amorphous In-Ga-Zn oxide (In:Ga:Zn = 4:1:1), hydroxyl's O at interstitial H (charge -1; with two electrons trapped on metals) by LAK ΔSCF on r²SCAN geometries (remark: a learned potential made the glass; some sites may ionize in a larger cell; some sites aren't minima in HSE06; some sites include a lasting rearrangement of the glass; most sites are probably less stable than at charge +1) => 1σ of the O 1s CLS (N = 16 sites) 0.49 eV
RhCl₂* → RhCl* + Cl* on Rh(111) precovered with 9.9 O/nm², supercell area of 1.01 nm² by RPBE//rev-vdW-DF2 (remark: the layer rearranges into a higher form than its reference, and a lower one may exist; the barrier may be too high, as the path starts above the reactants' lowest state; the search may have missed a lower arrangement of the layer; no saddle, and the path may rise further; the top lies below the separated reactants or products) => maximum energy along the proposed reaction path, relative to the adsorbed reactant 0.37 eV, ΔE from the separately adsorbed products to the top of the proposed path -0.01 eV
amorphous phosphosilicate with a 1:8 phosphorus-to-silicon atom ratio (represented by Si₃₂P₄O₇₄), reaction P-O + H2 → P-H + H-O of one molecule with one P-O bond, for the bond with the lowest-lying transition state identified by r²SCAN on r²SCAN+rVV10 geometries (remark: barely checked against measurements; the glass is a bond-switching model; probably about 0.2 eV too low, to judge by coupled cluster on molecules; a higher saddle may lie on the way; the H passes by way of another atom) => activation barrier ΔE‡ referenced to the molecule's most stable precursor state at the bond 2.09 eV
a-GaZnO (Ga:Zn = 2:1), O atom (bonded to 1 Ga and 2 Zn; 3.73 Å from the defect) at an O vacancy holding two H (charge +2; as one H on metal and a hydroxyl; the missing O was bonded to 3 Ga; nearest metals Ga at 1.6 Å, Ga at 2.0 Å, Ga at 2.7 Å, Ga at 3.4 Å and Ga at 3.4 Å) by r2SCAN meta-GGA (remark: not checked against measurements; a learned potential made the glass; includes a lasting rearrangement of the glass; without the cell's charged background, about 0.2 eV higher per unit of positive charge; with the core hole its sign may differ) => O 1s BE shift (initial state only) vs. mean O BE of the defect-free film 0.03 eV, ΔEB(O 1s, initial state) with respect to the same site in the defect-free cell 0.22 eV
dissociative electron attachment to gas-phase BO₂ yielding BO⁻ + O by B2GP-PLYP-D3(BJ)//ωB97X-D3(BJ) (remark: not checked against measurements) => thermochemical reaction threshold ΔE(0 K) 2.96 eV
a-InGaZnO₄, Zn atom (with a share of the trapped electrons; neighbours O at 2.03, 2.04, 2.09 and 2.26 Å; nearest metal In at 2.64 Å; 1.91 Å from the defect) at an O vacancy (charge 0; the missing O was bonded to 1 In, 1 Ga and 2 Zn; nearest metals In at 1.7 Å, Zn at 1.9 Å, Zn at 2.1 Å, Ga at 2.6 Å and In at 3.3 Å) by r2SCAN meta-GGA (remark: not checked against measurements; a learned potential made the glass; with the core hole its sign may differ) => Zn 1s BE shift (initial state only) vs. mean Zn BE of the defect-free film 0.47 eV, ΔEB(Zn 1s, initial state) with respect to the same site in the defect-free cell 0.67 eV
MgCl2(10-14), reaction Mg* + PEt3(g) → Mg(PEt3)* at a top Mg atom (originally bonded to 5 Cl), 1.56 nm² cell by ωB97M-V//r²SCAN+rVV10 (remark: not checked against measurements) => ligand uptake energy (negative = exothermic) -1.34 eV
diamond cubic Si (Fd-3m), Sn on Si's site next to interstitial N, charge 0, spin 1/2, about Cs symmetry, nucleus: Si with 4 Si at 2.29 to 2.36 Å, 2.29 Å from the atom with the most spin, mean of 2 alike by PBEsol on HSE06 geometries (remark: sensitive to the k-mesh; the isotropic part lacks core polarization) => Si-29 contact hyperfine constant -12.5 MHz, silicon-29 dipolar hyperfine coupling constant (A∥ − A_iso)/2 -1.24 MHz
transition state in the aqueous cleavage of the In-O bond of In(OH)F(H2O)-OIn(OH)2(H2O) (a cluster model of In2O3) by OH⁻, 3 further explicit waters, etchant at 1 mol/L, hydrolysis; at this point: In-O breaks by B3LYP-D4/C-PCM => In-O bond distance (bond to the leaving group) 2.982 Å, magnitude of the unstable-mode frequency 100 1/cm
hydroxylated m-HfO₂(001) (7.6 bridging OH nm⁻²), reaction O-Hf(C5H5)(NMe2)2* + H2O → O-Hf(C5H5)(NMe2)(OH)* + HNMe2 (co-reactant's ligand exchange; following O-H* + HfCp(NMe2)3 → O-Hf(C5H5)(NMe2)2* + HNMe2; the grafted Hf is bonded to two O and one OH of the surface), 1.06 nm² supercell by HSE06-D3(BJ)//r²SCAN+rVV10 (remark: r2SCAN+rVV10 missed its lab check on barriers; a higher saddle may lie on the way; the barrier may be largely the molecule's release from another site) => surface reaction barrier from the adsorbed reactant, E_act 0.86 eV, apparent activation energy (TS relative to the separated reactants) 0.00 eV, reverse barrier from the adsorbed products 1.20 eV, overall reaction barrier, maximum energy rise from any state to a subsequent state, including product desorption 0.86 eV
Sb-for-Si substitution at the (113) twin interface in TiSi₂ with the C54 structure, areal solute density 1/0.72 nm⁻², indices referred to a cell with a < b < c by DFT (PBEsol) (remark: not checked against measurements) => lowest segregation energy, referenced to a substitutional site in bulk TiSi₂ (negative values favour segregation) -0.82 eV
CoTaB₂ (Pnma), at the r2SCAN equilibrium geometry, lattice constants ordered b < a < c by r²SCAN + Boltzmann transport with a constant mean free path (remark: this method missed its lab check; a component's sign depends on the scattering that is assumed; the bands' parts of the mean Hall coefficient nearly cancel, so unequal scattering could change even its sign) => ordinary Hall coefficient for B ∥ a and ωcτ ≪ 1 at 295 K (RH < 0 for electrons) 10.8 ×10⁻¹⁰ m³/C, low-field ordinary Hall constant at 295 K for a field applied along the b direction (positive if hole-like) 4.08 ×10⁻¹⁰ m³/C, ordinary weak-field Hall coefficient at 295 K with the field along the c axis (negative for electron-like carriers) 0.561 ×10⁻¹⁰ m³/C, ordinary Hall effect (OHE) coefficient averaged over orientations at 295 K (weak field, negative for electrons) 5.16 ×10⁻¹⁰ m³/C
interstitial O in amorphous In-Ga-Zn-O with an In:Ga:Zn atomic ratio of 1:1:2, at a site where it rests at charge 0 as a peroxide ion, with O bonded to Ga at 2.13 Å, Zn at 2.16 Å, In at 2.22 Å, and O bonded to Ga at 1.91 Å, Zn at 2.10 Å, Zn at 2.11 Å by HSE06 hybrid DFT (remark: a learned potential made the glass; not checked against measurements, and a related check on crystals missed; a single hole may be bound too weakly; one site in one model; includes a lasting rearrangement of the glass) => (-2/-1) defect level below the bottom of the conduction band 1.17 eV, (-2/-1) defect level above the top of the valence band 1.23 eV
MoSi2 (I4/mmm), Sn migration by the vacancy mechanism, on Si's site, paired with a vacancy of Si by r2SCAN meta-GGA => Bader atomic charge of tin in the transition-state configuration 0.21 e, m_Sn at the TS 0.0 μB, relaxation volume ΔV_rel at the transition state 8.6 Å³, d_min(Sn-Si) at the TS 2.66 Å, d_min(Sn-Mo) at the TS 2.67 Å
NO + I⁻ channel of DEA to gaseous NOI by ωB97M-V//ωB97X-D3(BJ) (remark: not checked against measurements) => thermochemical reaction threshold ΔE(0 K) -2.50 eV
EI fragmentation pathway SrF + e⁻ → Sr⁺ + F + 2e⁻ (gas phase) by CCSD(T)//ωB97X-D3(BJ) (remark: not checked against measurements) => thermochemical reaction threshold ΔE(0 K) 11.13 eV